Simulation summary

Task: estimate the DFT-HSE06 result for the Mg(Hf)–Mg(Hf) complex in baddeleyite-type HfO2 (remark: the host may rearrange around Mg_Hf–Mg_Hf(-1)).
Answer: net spin moment at charge -1 1 μ_B